DFT results

According to PET-OMat-S (machine-learned potential), Pb₃Hf₂S₇ (I4/mmm) has a volume of 25.1 Å³/atom.

At the PET-MAD-S 1.6 (machine-learned potential) level, In₂Ge (Fm3̄m) shows a volume of 26.5 Å³/atom.